Q: What does SevenNet-0 (machine-learned potential) give for a (100) slab of VNbS4 (Cmmm) (film 16.4 angstroms in thickness)?
A: The surface energy is 0.13 J/m².

Task: estimate the r2SCAN result for a (100) slab of NiPb3P4 (I-42m) (film 5.9 angstroms in thickness) (remark: doubtful: it includes the strain energy of another functional's geometry).
Answer: surface energy 0.30 J/m²

Q: What does PBEsol give for the (10-10) surface of HfZr2N3 (P-3m1) (8.3 Å film)?
A: The surface energy is 2.84 J/m².

Q: What does RPBE give for a neutral Sb-on-Se antisite (next to 3 Sb) in a sheet of BiSbSe3 (under +1.5% of biaxial strain in its plane, 35-atom cell) (remark: doubtful)?
A: The net spin magnetisation per cell is 0.426 Bohr magnetons and the highest spin magnetic moment among all atomic sites is 0.078 Bohr magnetons.

Task: estimate the PBEsol result for a (010) slab of CoFe (P2_1/m) (film 12.0 angstroms in thickness).
Answer: net spin moment 2.25 μB/atom

Task: estimate the LDA result for a (100) slab of W2Co2BAs (Pmn2_1) (film 3.4 angstroms in thickness).
Answer: computed band gap 0.00 eV

Task: estimate the HSE06@PBE result for the neutral Va_O defect in h-magnesia (cell size N_atoms = 32).
Answer: computed maximum gap around the Fermi energy 2.536 eV and computed gap between the highest occupied and lowest unoccupied levels 2.536 eV
When undoped MgO (Fm-3m) is measured, the band gap is 7.83 eV.

Task: estimate the HSE06@PBE result for a 2D form of WO2Br2 (tungsten dibromide dioxide) (Pmma) (1 layer thick).
Answer: valence band maximum below the vacuum level 7.53 eV

Task: estimate the MS2 result for the Cu_Mg defect in ordered Mg0.5Cd0.5S0.5Te0.5 (P3m1) ((0001) biaxial strain ε_∥ = +1% (ordered-cell indexing), 1 of 9 sublattice sites) (remark: doubtful).
Answer: net spin magnetisation per cell 1 Bohr magnetons

Task: estimate the PBE result for a (0001) slab of hcp cobalt (P6_3/mmc) (film 18.1 angstroms in thickness).
Answer: net spin moment 1.65 μB/atom

Q: What does PBE+D3(BJ) give for ordered Ta0.5Nb0.5Te2 (P-6m2) (remark: doubtful)?
A: The DOS within ~0.4 eV of E_F is 0.771 states/eV per atom.

Q: What does r2SCAN give for a (010) slab of HfTaNbC3 (Imm2) (film 6.7 angstroms in thickness)?
A: The surface energy is 1.65 J/m².